Simulation summary

Within rev-vdW-DF2, AlH(CH$_{3}$) adsorbed on an Al/Ni-terminated NiAl(110) slab already carrying 1.2 iPr-amd per nm² (1.64 nm² cell, iPr-amd: N,N'-diisopropylacetamidinate) (remark: this method missed its lab check on clean surfaces; the clean surface's cell may differ in width) is found to have a change in adsorption energy from the clean surface (positive if weaker) of -0.08 eV. The reaction In* + 3 F* + 2 CH3OH(g) → In vacancy + InF(OCH3)2(g) + 2 HF(g) at a top In atom (originally bonded to 3 O and 3 F) on surface-fluorinated bixbyite In$_{2}$O$_{3}$(111) (F coverage: 3.4 atoms/nm²) (1.78 nm² supercell) was studied in r2SCAN+rVV10 (remark: this method missed its lab check on which materials etch), where its overall reaction energy per atom removed equals 7.27 eV. Within r2SCAN+rVV10, initially bare VN(100), after replacing 6.0 N per nm² by 3 Cl each (0.67 nm² supercell) (remark: a rebuilt layer, which a real surface needn't reach; its electronic state is in doubt) is found to have a mean Bader charge before the modification (surface V bonded to 1 Cl of the added atoms) of 1.64 e, a mean Bader charge after the modification (surface V bonded to 1 Cl of the added atoms) of 1.67 e, a mean length of the intact back bonds to N before the modification (surface V bonded to 1 Cl of the added atoms) of 2.060 Å and a mean length of the intact back bonds to N after the modification (surface V bonded to 1 Cl of the added atoms) of 2.064 Å. Interstitial Ta in rhombohedral BaTiO3 in R3m was studied in hybrid DFT (HSE06) (remark: a lower state may be missing; spin-orbit coupling matters here, and is left out; less sure for a partly filled d or f shell; an unsure finite-size correction; the host's gap is unsure; the guest may have taken a host atom's site; this method missed its lab check), where its transition level above valence band (+5/+4) equals 1.63 eV and its transition level below conduction band (+5/+4) equals 2.53 eV. Within DFT (r2SCAN), Al_Si at the perfect screw dislocation in cubic carborundum (SiC) in F-43m, #216 (Burgers vector 1/2⟨110⟩, line along ⟨110⟩, core structure: glide set, reconstructed with a double period, one defect per 12.3 Å of line) is found to have a distance from Al to its nearest atom (at the core, charge -1) of 1.98 Å, a Löwdin charge of Al (at the core, charge -1) of 0.81 e, a distance of its best site from the core's centre (charge -1) of 2.1 Å and an excess Voronoi volume of its best site in the clean core (charge -1) of 9.0 %. Within PBEsol on r2SCAN+rVV10 geometries, a shorted capacitor of polar (Pca21) Hf0.5Zr0.5O2 (001) between Ti-ended TiN(111) electrodes (8 cation planes thick, ordered alloy, rock-salt TiN strained to fit the film, abrupt single-domain model, polarization counted from cubic fluorite, with 1 O removed for each outermost cation at its top interface, polarized away from the top interface) (remark: the same calculation in HSE06 missed its lab check; the film became distorted at an interface) is found to have an electron barrier (interface that the polarization points toward) of 0.35 eV. Within rev-vdW-DF2, CH3CHI adsorbed on Ru(0001) precovered with 1.9 (MeCp) per nm² (1.59 nm² cell) (remark: this method missed its lab check on clean surfaces; an adsorbed state may be short-lived; the clean surface's cell may differ in width) is found to have a change in adsorption energy from the clean surface (positive if weaker) of 0.15 eV. Hf on Sb's site in stibnite Sb2S3 in Pnma (on the 4c site with 5 S neighbours at a mean 2.70 Å) was studied in r2SCAN+rVV10, where its Bader charge of the Hf atom (defect charge +1) equals 2.24 e and its Bader charge of the Hf atom (defect charge -1) equals 2.22 e. Within RPBE//r2SCAN+rVV10, the removal of one surface atom as CCl2(g) on diamond(111), with one H on each top C atom, after replacing 4.6 H per nm² by Cl (0.88 nm² supercell) (remark: not checked against measurements; an upper bound) is found to have a removal energy (at the easiest site found, with any ligands taken from the surface) of 8.21 eV. An H atom (neighbours Ga at 1.66 Å (which has 4 O), Zn at 1.91 Å (5 O); nearest O at 2.47 and 2.56 Å) at interstitial H (charge -1; as H on metal; nearest metals Ga at 1.7 Å, Zn at 1.9 Å, Ga at 2.5 Å, Ga at 2.6 Å and Ga at 3.2 Å) in In-Ga-Zn oxide (amorphous, 1:4:1 metal atomic ratio) was studied in DFT (r2SCAN) (remark: such values missed their lab check, which had only other elements; a learned potential made the glass; usually not the lowest form at this charge), where its quadrupole coupling C_Q of ²H equals 0.056 MHz and its field-gradient asymmetry η equals 0.07. the reaction MoH2Cp2* → MoHCp2* + H* on Mo(110) precovered with 1.1 (Cp) per nm² (1.75 nm² cell) was studied in rev-vdW-DF2, where its Mo-H distance in the transition state (breaking bond) equals 2.40 Å, its magnitude of the transition state's imaginary frequency (rigid slab) equals 380 cm-1, its net Bader charge on the adsorbate in the transition state equals -1.73 e and its zero-point correction to the forward barrier equals -0.06 eV. Within DFT (r2SCAN), an O atom (bonded to 4 Zn at 1.93 to 2.06 Å) in amorphous Ga-Zn mixed oxide with a molar Ga-to-Zn ratio of 2:1 (defect-free, melt-quenched sample 7) (remark: such values missed their lab check; a learned potential made the glass) is found to have a quadrupole coupling C_Q of ¹⁷O of 1.69 MHz and a field-gradient asymmetry η of 0.48. Within r2SCAN on HSE06 geometries, a ruthenium interstitial defect in α-aluminum(III) oxide (charge 0, spin 1, about S6 symmetry, nucleus: Al with 6 O at 1.85 to 2.01 Å, 2.81 Å from the atom with the most spin, mean of 6 alike) (remark: the ground state is unsure; the isotropic part lacks core polarization) is found to have an isotropic ²⁷Al hyperfine coupling a of -1.65 MHz and an axial ²⁷Al hyperfine coupling b (A∥ = a + 2b) of 0.72 MHz. a bilayer of BiTeCl (Te-Bi-Cl from the bottom) on BiTeCl (Cl-Bi-Te from the bottom) in AcB CaB stacking (bottom-up stacking notation, uppercase anions) was studied in r2SCAN+rVV10 (remark: not checked against measurements), where its interlayer spacing between the facing atomic planes equals 3.319 Å, its electrostatic potential step (vacuum above minus below) equals -31.2 mV, its interlayer shear mode of rigid layers equals 13.1 cm-1, its interlayer breathing mode of rigid layers equals 23.1 cm-1, its mean electrostatic potential at the upper layer's atoms minus the lower's equals -34.7 mV and its electron transfer from the lower layer to the upper equals 1.20 ×10¹² cm⁻². Within PBEsol + Boltzmann transport with a constant relaxation time, orthorhombic La$_{3}$Rh$_{4}$Ge$_{4}$ in Immm, #71 (r2SCAN-relaxed structure, a < b < c) (remark: the same calculation in r2SCAN missed its lab check on Hall coefficients for a constant mean free path; so anisotropic that a polycrystal's value can lie far from the mean) is found to have an ordinary weak-field Hall coefficient at 295 K (negative if electron-like) (field along a) of 11.6 ×10⁻¹⁰ m³/C, an ordinary weak-field Hall coefficient at 295 K (negative if electron-like) (field along b) of -0.097 ×10⁻¹⁰ m³/C, an ordinary weak-field Hall coefficient at 295 K (negative if electron-like) (field along c) of -3.52 ×10⁻¹⁰ m³/C and an ordinary weak-field Hall coefficient at 295 K (negative if electron-like) (averaged over directions) of 2.67 ×10⁻¹⁰ m³/C. Within r2SCAN+rVV10, the reaction O-H* + WF6 → O-WF5* + HF (first ligand exchange) on hydroxylated monoclinic ZrO2(001), with 7.5 bridging OH per nm² (1.07 nm² cell) (remark: charges from the smooth valence density) is found to have a Bader charge of the reacting H atom at the transition state of 0.69 e, a Bader charge of the reacting W atom at the transition state of 3.32 e and a Bader charge of the reacting F atom at the transition state of -0.70 e.